At the LDA level, CuAlCl2Br2 (Cm) shows a volume per atom of 22.0 Å^3/atom.